Task: estimate the PBEsol on HSE06 geometries result for C_N–Ge_Al in wurtzite aluminum nitride (space group P63mc) (charge +1, spin 1/2, about Cs symmetry, nucleus: N with 4 Al at 1.89 to 1.91 Å, 3.02 Å from the atom with the most spin, mean of 2 alike).
Answer: isotropic part of the nitrogen-14 hyperfine tensor 3.29 MHz, nitrogen-14 anisotropic hyperfine parameter (A∥ − a)/2 3.25 MHz, e²Qq/h (¹⁴N) 0.35 MHz and net unpaired spin inside the atomic Voronoi polyhedron 0.062 electrons

Q: What does PBEsol on HSE06 geometries give for C on B's site next to C on B's site in BN (space group F-43m) (charge +1, spin 1/2, about Cs symmetry, nucleus: N with 1 C at 1.45 Å and 3 B at 1.57 to 1.60 Å, 1.45 Å from the atom with the most spin)?
A: The isotropic part of the nitrogen-14 hyperfine tensor is -4.02 MHz, the nitrogen-14 anisotropic hyperfine parameter (A∥ − a)/2 is 1.17 MHz, the e²Qq/h (¹⁴N) is 2.29 MHz and the net unpaired spin inside the atomic Voronoi polyhedron is 0.016 electrons.